Computed values

Q: What does TASK give for Al2O3/In0.5Ga0.5As(110) interface with a nearby oxygen vacancy (0.8 Å into the amorphous Al2O3 from interface 2, the lower (110) face of In0.5Ga0.5As against Al2O3, at a site bonded to 2 Al + 1 Ga) (remark: one site in one model; one charge is only metastable; includes a wider rearrangement of the stack; not converged with the cell's size; the same calculation in HSE06 missed its lab check)?
A: The -1/-2 trap level above the In0.5Ga0.5As valence band edge is 1.21 eV.